Simulation summary

At the DFT (r2SCAN) level, Si(001) covered by CoSi2, with interfacial Te shows an areal energy density of the interface of 1.28 J m-2.
According to DFT (r2SCAN), InGaP2(001) covered by HfRu has an areal energy density of the interface of 0.70 J m-2.
At the DFT (r2SCAN) level, Si(111) covered by CaSi, with interfacial As shows an areal energy density of the interface of 0.15 J m-2.
At the DFT (r2SCAN) level, GaN(000-1) covered by CuS2 shows an areal energy density of the interface of 0.46 J m-2.
At the DFT (r2SCAN) level, Ge(110) covered by Nb3Au2 shows an areal energy density of the interface of 0.60 J m-2.
At the DFT (r2SCAN) level, H-terminated diamond(110) covered by Ti3Ga shows an areal energy density of the interface of 1.16 J m-2.
According to DFT (r2SCAN), Pt3Pb on GaN(0001) has an areal energy density of the interface of 0.78 J m-2.
At the DFT (r2SCAN) level, InAlAs2(001) covered by Ti5Ge3 shows an areal energy density of the interface of 0.42 J m-2.
At the DFT (r2SCAN) level, AlN(10-10) covered by PdSi shows an areal energy density of the interface of 1.91 J m-2.
According to DFT (r2SCAN), Si(111) covered by Sb has an areal energy density of the interface of 0.41 J m-2.
According to DFT (r2SCAN), GaSb(110) covered by Sc5Si3 has an areal energy density of the interface of -0.07 J m-2.
At the DFT (r2SCAN) level, Ag on GaN(10-10) shows an areal energy density of the interface of 1.81 J m-2.
At the DFT (r2SCAN) level, Si(001) covered by GdSi2, with interfacial Ga shows an areal energy density of the interface of 0.70 J m-2.
At the DFT (r2SCAN) level, In2AsP(001) covered by Mo2S3 shows an areal energy density of the interface of 0.48 J m-2.
According to DFT (r2SCAN), AlN(0001) covered by ScCo has an areal energy density of the interface of 1.66 J m-2.
According to DFT (r2SCAN), AlN(0001) covered by ScCu has an areal energy density of the interface of 1.18 J m-2.
At the DFT (r2SCAN) level, Si(110) covered by ScZn shows an areal energy density of the interface of -0.10 J m-2.
At the DFT (r2SCAN) level, Si(110) covered by AuIn2 shows an areal energy density of the interface of 0.91 J m-2.
According to DFT (r2SCAN), PtSi on CdSe(10-10) has an areal energy density of the interface of 0.95 J m-2.
According to DFT (r2SCAN), NiSi on Si(111), with segregated Er has an areal energy density of the interface of 0.64 J m-2.
At the DFT (r2SCAN) level, AlGaAs2(001) covered by Ta2C shows an areal energy density of the interface of 1.33 J m-2.
At the DFT (r2SCAN) level, NiGa on AlGaN2(0001) shows an areal energy density of the interface of 1.31 J m-2.
At the DFT (r2SCAN) level, InAs(001) covered by HfSi shows an areal energy density of the interface of 0.65 J m-2.
According to DFT (r2SCAN), MgRh on Si(001) has an areal energy density of the interface of -0.71 J m-2.
According to DFT (r2SCAN), Si(110) covered by Ni5Ga3 has an areal energy density of the interface of 0.18 J m-2.
At the DFT (r2SCAN) level, ScNi2Ga on Si(110) shows an areal energy density of the interface of -0.07 J m-2.
According to DFT (r2SCAN), MoPt2Si3 on AlGaSb2(001) has an areal energy density of the interface of 0.51 J m-2.
At the DFT (r2SCAN) level, C49-TiSi2 on Si(111), with segregated O shows an areal energy density of the interface of 0.39 J m-2.
According to DFT (r2SCAN), O-terminated diamond(001) covered by NbCr2 has an areal energy density of the interface of -4.08 J m-2.
According to DFT (r2SCAN), AlGaN2(0001) covered by LaH2 has an areal energy density of the interface of 0.75 J m-2.
According to DFT (r2SCAN), InAlAs2(110) covered by Re has an areal energy density of the interface of 1.43 J m-2.
At the DFT (r2SCAN) level, β-Ga2O3(100) covered by Mo2S3 shows an areal energy density of the interface of 0.50 J m-2.